low-density non-crystalline InGaZnO4 (mass density 4.75 g/cm³), O atom (bonded to 1 In and 2 Zn; 3.60 Å from the defect) at an O vacancy (charge 0; the missing O was bonded to 1 In, 1 Ga and 1 Zn; nearest metals In at 1.7 Å, Ga at 1.7 Å, Zn at 2.4 Å, Ga at 3.0 Å and Zn at 3.7 Å) by HSE06 on r2SCAN geometries (remark: such values missed their lab check; a learned potential made the glass) → ¹⁷O NMR quadrupolar coupling parameter C_Q 5.67 MHz
amorphous Ga2O3, O atom (bonded to 3 Ga at 1.81 to 2.08 Å), defect-free, quenched sample 2 by DFT (r2SCAN) (remark: such values missed their lab check; a learned potential made the glass) → ¹⁷O NMR quadrupolar coupling parameter C_Q 5.05 MHz, quadrupolar asymmetry 0.33
amorphous indium-gallium oxide (1:1 In:Ga), O atom (bonded to 3 In; 3.05 Å from the defect) at an O vacancy holding two H (charge 0; as two H on metals; the missing O was bonded to 1 In and 2 Ga; nearest metals Ga at 1.9 Å, Ga at 2.0 Å, In at 2.2 Å, In at 3.5 Å and Ga at 3.7 Å) by DFT (r2SCAN) (remark: such values missed their lab check; a learned potential made the glass) → ¹⁷O NMR quadrupolar coupling parameter C_Q 4.50 MHz, quadrupolar asymmetry 0.63
a-InGaZnO (In:Ga:Zn = 3:1:2), O atom (bonded to 4 In; 3.05 Å from the defect) at interstitial H (charge -1; as a hydroxyl; nearest metals In at 2.3 Å, In at 2.4 Å, In at 2.4 Å, In at 2.8 Å and In at 2.9 Å) by DFT (r2SCAN) (remark: such values missed their lab check; a learned potential made the glass; it may ionize in a larger cell; metals trap two of the electrons, and in HSE06 such forms are almost never as stable as charge +1) → ¹⁷O NMR quadrupolar coupling parameter C_Q 1.91 MHz, quadrupolar asymmetry 0.57
a-InGaZnO (In:Ga:Zn = 2:1:1), O atom (bonded to 3 In at 2.02 to 2.12 Å), sample 6, generated by quenching, no defect introduced by HSE06 on r2SCAN geometries (remark: such values missed their lab check; a learned potential made the glass) → ¹⁷O NMR quadrupolar coupling parameter C_Q 3.29 MHz
a-InGaZnO (In:Ga:Zn = 2:2:1), O atom (bonded to 1 In, 1 Ga and 1 Zn at 1.81 to 2.12 Å), sample 3, generated by quenching, no defect introduced by HSE06 on r2SCAN geometries (remark: such values missed their lab check; a learned potential made the glass) → ¹⁷O NMR quadrupolar coupling parameter C_Q 5.16 MHz
a-InGaZnO (In:Ga:Zn = 4:2:3), O atom (neighbours Ga at 1.92 Å (which has 3 O), Ga at 1.92 Å (4 O), Zn at 1.99 Å (4 O), In at 2.36 Å (6 O); 2.85 Å from the defect) at an O vacancy holding one H (charge -1; as H on metal; the missing O was bonded to 1 In, 1 Ga and 2 Zn; nearest metals Ga at 1.7 Å, Zn at 2.1 Å, In at 2.5 Å, Zn at 2.9 Å and Zn at 3.5 Å) by DFT (r2SCAN) (remark: such values missed their lab check; a learned potential made the glass; it may ionize in a larger cell; metals trap two of the electrons, and in HSE06 such forms are almost never as stable as charge +1) → ¹⁷O NMR quadrupolar coupling parameter C_Q 4.33 MHz, quadrupolar asymmetry 0.74
amorphous In-Ga-Zn oxide (In:Ga:Zn = 1:3:6), O atom (bonded to 2 Ga and 1 Zn; 2.93 Å from the defect) at an O vacancy holding one H (charge +1; as H on metal; the missing O was bonded to 1 Ga and 3 Zn; nearest metals Ga at 1.7 Å, Zn at 2.1 Å, Zn at 2.4 Å, Zn at 2.8 Å and Zn at 3.3 Å) by LAK on r2SCAN geometries (remark: such values missed their lab check; a learned potential made the glass) → ¹⁷O NMR quadrupolar coupling parameter C_Q 5.33 MHz